Computed values

RbNaZnTe2 (C2/c) by r²SCAN => hole mass (harmonic mean over directions) 0.907 m_e
InScO3 (P2/m) by GAM (remark: doubtful) => hole mass (harmonic mean over directions) 2.422 m_e
Zn6MgSe5Te2 (R3m), (0001) plane strained biaxially by +0.8% by GGA-PBEsol (remark: doubtful: the gap is so narrow that the bands may be inverted) => hole mass (harmonic mean over directions) 0.285 m_e
Mo2HfSe8 (P-3m1) by TPSS => hole mass (harmonic mean over directions) 0.478 m_e
PdRb2H6 (Fm-3m), (001) plane strained biaxially by +0.5% by GGA-PBEsol (remark: doubtful) => hole mass (harmonic mean over directions) 2.175 m_e
WMn3O6 (R-3), -1.5% [11-20] uniaxial strain by r²SCAN (remark: not the ground state; doubtful) => hole mass (harmonic mean over directions) 2.227 m_e
RuN3O3Br (P63mc), constrained to the FeN3O3Br lattice by r²SCAN+rVV10 (remark: doubtful) => hole mass (harmonic mean over directions) 2.374 m_e
BaSiSb2O8 (C2/m), constrained to the BaSiP2O8 lattice by mBJ (remark: doubtful) => hole mass (harmonic mean over directions) 1.714 m_e